Simulation summary

formula & symmetry & functional & result \\
\hline
AgPdIn2Bi2 & F222 & PBEsol+DMFT & largest lasting moment of a d shell in the paramagnet 0.011 μB; largest instantaneous moment of a d shell 0.669 μB; mass enhancement of the quasiparticles 1.004 \\
Rb2LiIrBr6 & P-3m1 & DFT (r2SCAN) & volume 30.5 Å³ per atom \\